Co₂AlSi₂ [#164] by PBEsol → density of states within about 0.2 eV of the Fermi energy 0.294 states/eV per atom, isotropic shear modulus μ (Hill approximation) 107.0 GPa, Young's modulus (Voigt–Reuss–Hill average) 271.0 GPa, C11 333.2 GPa, C12 101.4 GPa, C13 112.5 GPa
Ti₃Ga [#194], using the Ti₃Sn cell parameters by HSE06 → density of states within about 0.2 eV of the Fermi energy 0.404 states/eV per atom
AgMgBi [#12] by AM05 → density of states within about 0.2 eV of the Fermi energy 0.136 states/eV per atom
BaMgAu₂Al₂ [#164] by HSE06 → density of states within about 0.2 eV of the Fermi energy 0.342 states/eV per atom
Ni₅SiAs [#123], ε = +1% along [001], all other strain components zero by HSE03 → density of states within about 0.2 eV of the Fermi energy 0.432 states/eV per atom, strain-induced change in total energy 0.884 meV per atom, uniaxial stress (tension positive) 2.522 GPa
BaAu₂BAs [#107], using the BaIr₂BAs cell parameters by r²SCAN+D3(BJ) → density of states within about 0.2 eV of the Fermi energy 0.469 states/eV per atom
V₃Mo₅ [#123], pressurized to 16 GPa by r²SCAN+rVV10 (remark: doubtful: the average over energy may be far from the value at the Fermi level itself, and can even change the other way) → density of states within about 0.2 eV of the Fermi energy 0.507 states/eV per atom
SrLaSi4 [I-4m2] by LDA → density of states within about 0.2 eV of the Fermi energy 0.374 states/eV per atom
MoRu₃ [#194] by r²SCAN+D3(BJ)-ATM → density of states within about 0.2 eV of the Fermi energy 0.907 states/eV per atom
V₃W₅ [#229] by OFR2 → density of states within about 0.2 eV of the Fermi energy 0.555 states/eV per atom
ZrCoNiSi₂ [#119], uniaxial strain ε = -1% along [001] by r2SCAN → density of states within about 0.2 eV of the Fermi energy 0.377 states/eV per atom, spin polarisation near the Fermi level 8.37 %, max. atomic spin moment ms 0.998 Bohr magnetons, strain-induced change in total energy 0.910 meV per atom, uniaxial stress (tension positive) -2.283 GPa
La₂AuAg₃ [#25], pressurized to 3 GPa by LDA → density of states within about 0.2 eV of the Fermi energy 0.846 states/eV per atom